Simulation summary

When substitutional Ge on the Mo site at the 1/2⟨111⟩ edge dislocation in Mo [Im-3m] (Burgers vector b = 1/2⟨111⟩, ξ = ⟨112⟩, glide on (110), linear defect density of 1 per 7.7 Å) is calculated with PBEsol, the distance from Ge to its nearest atom (in the bulk) is 2.73 Å and the Löwdin charge of Ge (in the bulk) is -0.47 e. When a pair made of fluorine on the oxygen site and a vacancy on the lanthanum sublattice in hexagonal La2O3 (lowest-energy configuration for each charge state) is calculated with DD-r2SCAN (remark: not checked against measurements), the lowest principal value of the elastic dipole (positive if it expands the crystal) (charge -4, Fermi level at the valence band top) is 5.8 eV, the middle principal value of the elastic dipole (positive if it expands the crystal) (charge -4, Fermi level at the valence band top) is 14.8 eV and the highest principal value of the elastic dipole (positive if it expands the crystal) (charge -4, Fermi level at the valence band top) is 16.0 eV. We ran r2SCAN on bromine on the oxygen site in rutile O2Ti [P4_2/mnm] and found that its unpaired electrons (charge +1) is 0.0 and its unpaired electrons (charge 0) is 1. When an O atom (neighbours Zn at 1.96 Å (which has 4 O), In at 2.06 Å (5 O), In at 2.20 Å (6 O), In at 2.23 Å (4 O); 2.74 Å from the defect) at an O vacancy (charge +1; the missing O was bonded to 2 In and 2 Zn; nearest metals Zn at 2.0 Å, In at 2.0 Å, In at 2.4 Å, Zn at 2.8 Å and In at 3.4 Å) in amorphous phase of In-Ga-Zn-O with 2:1:3 cation stoichiometry is calculated with HSE06 on r2SCAN geometries (remark: not checked against measurements; a learned potential made the glass; it may ionize in a larger cell; this form is never the stable one in HSE06), the isotropic ¹⁷O hyperfine coupling is -59.2 MHz, the principal ¹⁷O hyperfine value (smallest in size) is -48.1 MHz, the principal ¹⁷O hyperfine value (middle in size) is -48.6 MHz and the principal ¹⁷O hyperfine value (largest in size) is -80.9 MHz. We ran r2SCAN+rVV10 on a polar o-phase (Pca21) ZrO2 (001) film with 8 layers of metal ions and vacuum on both sides (polar along c, 2 O removed from each face per 27 Å² cell and 2 F added per O removed, polarity labels refer to the as-cut slab) (remark: not checked against measurements; the film left that phase as it relaxed, and what it became depends on the search) and found that its spacing between cation layers 1 and 2 (counted from the polarization's positive face) is 2.824 Å, its spacing between cation layers 2 and 3 (counted from the polarization's positive face) is 2.343 Å, its spacing between cation layers 3 and 4 (counted from the polarization's positive face) is 2.826 Å, its spacing between cation layers 4 and 5 (counted from the polarization's positive face) is 2.338 Å, its spacing between cation layers 5 and 6 (counted from the polarization's positive face) is 2.824 Å and its spacing between cation layers 6 and 7 (counted from the polarization's positive face) is 2.342 Å. When V_O near the interface of an amorphous Al2O3 layer on bixbyite In2O3(001) (1.9 Å into the amorphous Al2O3 from interface 1, total charge +1, reaction: H in the O vacancy → the vacancy + H on a nearby anion) is calculated with r2SCAN (remark: one path at one site in one model; only H's modes are counted; not checked against measurements), the zero-point correction to the forward barrier (with hydrogen) is -0.048 eV, the zero-point correction to the forward barrier (with deuterium) is -0.034 eV, the zero-point correction to the reverse barrier (with hydrogen) is -0.140 eV, the zero-point correction to the reverse barrier (with deuterium) is -0.099 eV, the zero-point correction to the reaction energy (with hydrogen) is 0.092 eV and the zero-point correction to the reaction energy (with deuterium) is 0.065 eV. When decohesion at a (0001) layer of silicon atoms substituting for cobalt in Co [P6_3/mmc] (silicon sheet concentration 4.78/nm², equivalent to 1 in every 4 primitive planar cells, neutral supercell, split at an interlayer distance of 1.98 Å) is calculated with RPBE on rescaled PBEsol geometries (remark: not checked against measurements), the change in the rigid work of separation per Si atom (from the pure crystal's) is -0.56 eV, the peak traction (in rigid separation, estimated at PBEsol's peak opening) is 27.3 GPa and the relative change in the peak traction (from the pure crystal's, estimated at PBEsol's peak opening) is -5.7 %. When Y-substituted wurtzite AlN (8.33% cation-site substitution) ((0001) film, biaxial strain ε = +3%, one quasi-random cation arrangement in an Al44Y4N48 cell) is calculated with r2SCAN (remark: the same calculation in HSE06 missed its lab check), the computed band gap (counting any defect levels) is 3.9 eV. When oxygen vacancy near the a-Al2O3/a-InGaZnO4 interface (1.4 Å from interface 2 on the amorphous Al2O3 side) is calculated with HISS (remark: one site in one model; a metastable level in HSE06; the same calculation in HSE06 missed its lab check), the transition level above valence band of amorphous InGaZnO4 (+1/0) is 3.30 eV. We ran r2SCAN ΔSCF on r2SCAN+rVV10 geometries on a Si atom (in C3H9Si; bonded to 3 C, and to N of the surface) of the adsorbed product of the step N-H* + SiMe3(NMe2) → N-SiMe3* + HNMe2 on TiN(111) with a full NH adlayer extending the nitrogen sublattice (surface coverage 1.08 nm⁻²) (remark: not checked against measurements; an idealized termination; the product may have lower forms) and found that its initial-state part of the Si 2p3/2 shift (relative to Si bonded to N and 3 C in gaseous SiMe3(NMe2), after adding the adsorbate-free surface's work function) is -0.52 eV. We ran r2SCAN on phosphorus in an interstitial position in alpha-quartz O2Si (remark: this charge state isn't settled) and found that its Bader charge of the P atom (defect charge +3) is 2.13 e, its Bader charge of the P atom (defect charge +2) is 1.46 e, its Bader charge of the P atom (defect charge +1) is 0.82 e, its Bader charge of the P atom (defect charge 0) is 0.12 e, its Bader charge of the P atom (defect charge -1) is -0.53 e and its Bader charge of the P atom (defect charge -3) is -1.82 e. When an O atom (bonded to 4 Zn; 3.43 Å from the defect) (the higher in coupling of 2 such) at an O vacancy (charge +2; the missing O was bonded to 4 Zn; nearest metals Zn at 1.9 Å, Zn at 2.0 Å, Zn at 2.1 Å, Zn at 2.5 Å and Zn at 2.9 Å) in amorphous In-Zn-O with In:Zn = 1:5 is calculated with r2SCAN (remark: such values missed their lab check; a learned potential made the glass), the quadrupole coupling C_Q of ¹⁷O is -1.33 MHz and the field-gradient asymmetry η is 0.56. We ran spin-polarized r2SCAN+rVV10 on geometries relaxed without spin on a T-phase (P4mm) PbTiO3 (001) layer between two grounded Rh (001) contacts (17 cation planes thick, ending in PbO, fcc Rh strained to fit the film, abrupt single-domain model) (remark: the same calculation in HSE06 missed its lab check) and found that its electron barrier (interface that the polarization points away from) is 1.02 eV, its electron barrier (interface that the polarization points toward) is 0.80 eV, its hole barrier (interface that the polarization points away from) is 1.03 eV and its hole barrier (interface that the polarization points toward) is 1.25 eV. We ran ωB97M-V/SMD//B3LYP-D4 on the first intermediate in the aqueous cleavage of the Si-C bond of Si(NH2)3-CH2SiH3 (a cluster model of SiCN) by acid hydrolysis with H3O⁺ (3 further explicit waters, etchant at 1 mol/L, associative path; at this point: adduct) and found that its Si-C Wiberg bond order (bond to the leaving group) is 0.77, its intrinsic atomic orbital charge on the central Si is 1.68 e, its intrinsic atomic orbital charge on the leaving C is -1.11 e and its Si-O Wiberg bond order (new bond) is 0.74. When t-HfO2 (space group P42/nmc) with 3.12% Sn on cation sites and 3.12% uncompensated V_O per O site (cell and ions relaxed to zero stress, single Hf31SnO62 SQS cell) is calculated with r2SCAN+rVV10 (remark: this method missed its lab check; the cell is held, and may deform if free; linear only in small fields; functionals disagree widely), the mean static permittivity (at fixed strain) is 58.6, the lowest principal static permittivity (at fixed strain) is 19.5, the middle principal static permittivity (at fixed strain) is 68.2 and the highest principal static permittivity (at fixed strain) is 88.1. We ran ωB97M-V//ωB97X-D3(BJ) on the gas-phase reaction e + SiHClI → SiHCl + I⁺ + 2e (remark: not checked against measurements) and found that its thermochemical threshold energy at 0 K is 12.03 eV.